DFT results

TPSS predicts that AlCuNiZr in F-43m, #216 (+1.5% biaxial strain in the (001) plane, other dimensions held) has a computed band-gap energy of 0.00 eV.

B3LYP+SOC predicts that NaKCs2OI2 in Immm, #71 (-2.4% biaxial strain in the (001) plane) has a computed band-gap energy of 3.24 eV.

AM05 predicts that GaTiHfC in P-3m1, #164 has a computed band-gap energy of 0.00 eV.

HSE06 gives Al2AuNaSe4 in I-4, #82 a computed band-gap energy of 1.98 eV.

LDA predicts that AlGeP in P3m1, #156 has a computed band-gap energy of 0.60 eV.

HSE06 gives SrO2 in Immm, #71 a computed band-gap energy of 4.24 eV.

HSE06 gives ScCuTe2 in R3m a computed band-gap energy of 0.62 eV.

HSE06 gives GaInNa2H4 in Amm2, #38 (+2.4% uniaxial strain along [001], other dimensions held) a computed band-gap energy of 1.37 eV.

PBEsol predicts that InZrLu2 in P4/mmm, #123 (on the lattice of Sc2ZrIn) has a computed band-gap energy of 0.00 eV.

r2SCAN+rVV10 gives La2SrS2F4 in I4/mmm, #139 a computed band-gap energy of 2.19 eV.

HISS+SOC predicts that TaHf3O in Pm-3m, #221 (+4.5% uniaxial strain along [110], other dimensions held) has a computed band-gap energy of 0.00 eV.

HSE06 predicts that Sc2GeTe in P63/mmc, #194 has a computed band-gap energy of 0.00 eV.